First-principles data

Task: estimate the HSE06 result for CuAlSeS in I2$_1$2$_1$2$_1$, orthorhombic.
Answer: volume per atom 20.2 Å³ per atom